## β-manganese(II) selenide
HSE06 results
net moment: 0.00 μB/atom

## ordered Hf$_{0.5}$Ti$_{0.5}$OsP (P$\bar{6}$2m)
r²SCAN results
strain at the best match to AlN(0001) that keeps its symmetry: 1.5 %
smallest cell that fits AlN(0001) within 2%: 33 Å²
strain at the best simple match to AlN(0001): 1.5 %

## SrH$_{2}$SiO$_{4}$ (I$\bar{4}$2d)
HSE06 results
theoretical least direct gap: 7.47 eV

## CaBaSiO$_{4}$ (P3m1)
HSE06 results
theoretical band gap: 6.01 eV

## Ca$_{4}$LiSbAs$_{2}$O (I4/mcm)
r2SCAN+rVV10 results
volume: 22.9 Å³/atom

## B2 RuSc (Pm$\bar{3}$m)
GGA-PBEsol results
bulk modulus: 157 GPa

## BaFeO2F (P4/mmm)
r²SCAN results
net moment: 0.00 μB/atom

## ZnNiMn (P4/mmm)
r²SCAN results
strain at the best simple match to MgAl2O4(001) that keeps its symmetry: 5.5 %

## Mo$_{2}$Ag$_{6}$O$_{7}$IF$_{3}$ (P3m1)
DD-r2SCANH with spin-orbit coupling results
theoretical band gap: 3.59 eV

## CoCaN (P4$_{2}$/mmc)
r²SCAN results
volume: 14.9 Å³/atom

## PtFe$_{6}$MnN$_{2}$ (P4/mmm)
r²SCAN results
density: 8.99 g/cm³
energy above competing phases: 30 meV/atom
states at Fermi level: 0.55 per eV per atom

## Mn2Co4BeSi (P4/mmm)
r²SCAN results
volume: 10.4 Å³/atom

## strontium dihydroxide (Pnma)
r²SCAN results
net moment: 0.00 μB/atom

## Cr$_{2}$NdAsO (I4$_{1}$/amd)
r²SCAN results
volume: 17.3 Å³/atom

## Li$_{2}$CsCl$_{3}$ (Immm)
r²SCAN results
net moment: 0.00 μB/atom

## BaGaON (P21), no spin
r²SCAN results
energy of formation: -1.52 eV/atom

## MnYAsO (I4mm)
r2SCAN+rVV10 results
strain at the best simple match to Fe(001) that keeps its symmetry: 1.3 %

## L21 AlMnCo$_{2}$
GGA-PBE results
net moment: 1.00 μB/atom
experiment: saturation moment per atom = 1.01 μB (bulk)

## MnFeCo2 (Fm-3m)
r²SCAN results
density: 8.26 g/cm³
cohesive energy: 4.54 eV/atom
states at Fermi level: 0.39 per eV per atom

## AlFe$_{3}$O$_{6}$ (R32)
r2SCAN+U results
strain at the best match to Co(0001) that keeps its symmetry: 0.9 %

## Ni$_{3}$Mn$_{2}$Ge (I4/mmm)
r²SCAN results
volume: 12.2 Å³/atom

## RuMnLaO$_{6}$ (P312)
r²SCAN results
energy of formation: -2.23 eV/atom

## MnCoB (P4/mbm)
r²SCAN results
strain at the best match to Si(001) that keeps its symmetry: 5.3 %
smallest cell that fits Si(001) within 2%: 133 Å²
strain at the best simple match to Si(001) that keeps its symmetry: 5.3 %
strain at the best simple match to Si(001): 5.3 %

## AlMn$_{2}$NaO$_{4}$ (I$\bar{4}$2m)
r²SCAN results
density: 3.72 g/cm³
energy above competing phases: 44 meV/atom
cohesive energy: 5.13 eV/atom

## OsHfP (P$\bar{6}$2m)
r²SCAN results
volume: 15.0 Å³/atom

## SrCa(OH)4 (I41/a)
HSE06 results
theoretical least direct gap: 6.18 eV

## Y$_{2}$CBr (P6$_{3}$/mmc)
r²SCAN results
net moment: 0.00 μB/atom

## Al$_{2}$SrBaO$_{5}$ (P4/mmm)
HSE06 results
theoretical least direct gap: 3.67 eV

## tetragonal La2CoO4 (I4/mmm)
r²SCAN results
density: 7.00 g/cm³
energy above competing phases: 36 meV/atom
cohesive energy: 6.36 eV/atom

## WTa (Pm$\bar{3}$m)
GGA-PBEsol results
bulk modulus: 263 GPa

## Co$_{3}$Be$_{4}$S$_{7}$ (R3m)
r²SCAN results
volume: 15.9 Å³/atom

## FeBaN$_{2}$ (I$\bar{4}$2d)
r²SCAN results
energy of formation: -0.44 eV/atom